formula; space group; method; remark; ΔH_mix relative to MgSnO3 (R32) and CdSnO3 (R32) [meV/atom]
MgCdSn2O6; R3; PBE+D3(BJ); doubtful: it includes the strain energy of another functional's geometry; 0.024